DFT results

We ran ωB97M-V//ωB97X-D3(BJ) on the gas-phase dissociative ionization e⁻ + MoCl5(OMe2) → MoCl4(OMe2)⁺ + Cl + 2 e⁻ (remark: not checked against measurements) and found that its thermochemical threshold energy at 0 K is 9.97 eV.
We ran r²SCAN-D4//ωB97X-D3(BJ) on the gas-phase dissociative electron attachment e⁻ + ZrOCl → ZrO⁻ + Cl (remark: not checked against measurements) and found that its thermochemical threshold energy at 0 K is 3.88 eV.